DFT results

LAK gives PbGe7 (Pmm2) a density of states within about 0.4 eV of the Fermi level of 0.066 states/eV per atom.

DFT (PBEsol) gives Co6 Ge5 Si1 Zr1 (P6mm, no. 183) ((0001) in-plane biaxial strain of -1.5%) (remark: doubtful: the average over energy may be far from the value at the Fermi level itself, and can even change the other way) a density of states within about 0.4 eV of the Fermi level of 0.689 states/eV per atom.

PW91 gives Ga3N2As (P63mc) (on the lattice of Ga3N2P) a density of states within about 0.4 eV of the Fermi level of 0.095 states/eV per atom.

r2SCAN meta-GGA gives Cu4 Ga2 O7 (P6₃/mmc, no. 194) a density of states within about 0.4 eV of the Fermi level of 0.505 states/eV per atom, a spin polarisation near the Fermi level of -77.49 % and a largest spin moment on one atom of 0.635 μB.

DFT (PBEsol) predicts that Al4 C5 Hf1 Zr1 (R3m, no. 160) ((0001) in-plane biaxial strain of +2.4%) has a density of states within about 0.4 eV of the Fermi level of 0.160 states/eV per atom, an energy relative to the unstrained cell of 19.09 meV/atom and a mean in-plane stress, positive in tension of 10.39 GPa.

r2SCAN meta-GGA gives S1 Te1 W1 (Pm, no. 6) (uniaxial [010] strain of -3%) a density of states within about 0.4 eV of the Fermi level of 0.262 states/eV per atom.

r2SCAN meta-GGA predicts that Al2 Bi1 La3 O9 (P4/mmm, no. 123) (remark: doubtful) has a density of states within about 0.4 eV of the Fermi level of 0.254 states/eV per atom.

AM05 gives Mo8 N5 (P4̄m2, no. 115) (fixed Ti₈N₅ cell) a density of states within about 0.4 eV of the Fermi level of 0.591 states/eV per atom.

DFT (PBE) predicts that Co9 Nb1 Ta1 Ti1 (P4mm, no. 99) ((100) in-plane biaxial strain of +1.6%) has a density of states within about 0.4 eV of the Fermi level of 1.229 states/eV per atom, an energy relative to the unstrained cell of 6.299 meV/atom and a mean in-plane stress, positive in tension of 5.340 GPa.

revTPSS gives ZrNbRu2Si2 (Pm) (at 2 GPa) a density of states within about 0.4 eV of the Fermi level of 0.606 states/eV per atom.

r2SCAN meta-GGA gives S1 Se1 Ta1 (P6̄m2, no. 187) (remark: doubtful) a density of states within about 0.4 eV of the Fermi level of 0.602 states/eV per atom.

r2SCAN meta-GGA predicts that Co4Ge7Si (C2) (+1.5% uniaxial strain along [100]) has a density of states within about 0.4 eV of the Fermi level of 0.383 states/eV per atom.

DFT-LDA gives Bi1 Fe1 (Cmcm, no. 63) (remark: not the ground state; doubtful: the average over energy may be far from the value at the Fermi level itself, and can even change the other way) a density of states within about 0.4 eV of the Fermi level of 1.403 states/eV per atom.

vdW-DF-cx predicts that CoAgGa (P3m1) (spins ferromagnetic) has a density of states within about 0.4 eV of the Fermi level of 0.842 states/eV per atom, a spin polarisation near the Fermi level of -47.87 % and a largest spin moment on one atom of 1.100 μB.

r2SCAN meta-GGA predicts that Ni1 Pt3 Si8 Ti4 (Pm, no. 6) (uniaxial [001] strain of +2%) has a density of states within about 0.4 eV of the Fermi level of 0.530 states/eV per atom.

DFT (PBE) predicts that TiReS2Se2 (P3m1) (remark: doubtful) has a density of states within about 0.4 eV of the Fermi level of 0.554 states/eV per atom and a spin polarisation near the Fermi level of 15.35 %.